Formula  Symmetry  experiment  Method  Result
cubic Al6Cd4O12Te  I-43m, #217  -  HSE06  calculated least direct gap 3.88 eV; density 4.27 g/cm³; energy above competing phases -50 meV/atom
Tl2GeSe3  P-1  band gap 1.7 eV (triclinic)  HSE06  calculated least direct gap 1.78 eV